First-principles data

Task: estimate the GGA-PBEsol result for rhombohedral B$_2$NP (R3m) (remark: without LO-TO splitting).
Answer: highest phonon wavenumber at q = 0 (without LO–TO splitting) 986 cm⁻¹

Task: estimate the SevenNet-0 (machine-learned potential) result for monoclinic HfZrGe$_2$O$_8$ (Pm) (remark: without LO-TO splitting).
Answer: highest phonon wavenumber at q = 0 (without LO–TO splitting) 851 cm⁻¹